{"compound": "Ta2MoSi6", "space_group": "C222", "method": "PET-OMAD-S (machine-learned potential)", "G_VRH [GPa]": 125.3, "Young's modulus (Voigt–Reuss–Hill average) [GPa]": 306.4}
{"compound": "GaSb", "space_group": "Cmcm", "system": "using the InSb cell parameters", "method": "PBE", "DOS within ~0.4 eV of E_F [states/eV per atom]": 0.476}
{"compound": "ScAlN2", "space_group": "P4/mmm", "system": "+2% biaxial strain in the (001) plane", "method": "PBE", "lattice strain perpendicular to the (001) planes [%]": -1.341}
{"compound": "FeTi2S3Se", "space_group": "Cm", "method": "PET-OMat-S (machine-learned potential)", "V/N [Å³ per atom]": 16.0}
{"compound": "LuNbO4", "space_group": "P2_1", "method": "r2SCAN", "remark": "doubtful: it includes the strain energy of another functional's geometry", "heat of formation [eV atom⁻¹]": -3.48}
{"compound": "Te2MoO9", "space_group": "Cmmm", "system": "at 5 GPa", "method": "PBE", "V/N [Å³ per atom]": 14.5}
{"compound": "ZrTiVN3", "space_group": "P-3m1", "system": "33% unlike-species pairs, P-3m1 ordering", "method": "PBE", "V/N [Å³ per atom]": 10.1}
{"compound": "Ga3NPAs", "space_group": "P3m1", "method": "PET-OMAD-S (machine-learned potential)", "second-order elastic constant C44 [GPa]": 39.05}